r2SCAN+rVV10 predicts that non-crystalline 39.9Ta2O5-46.2TiO2-14SiO2 (mol%) (remark: a learned potential made the glass) has a mass per unit volume of 5.981 g cm⁻³, a Young's modulus E of 91.394 GPa, a mean coordination of the cations of 5.362, a mean nearest-neighbour bond distance of 1.915 angstrom and an E_form of -3.088 eV/atom.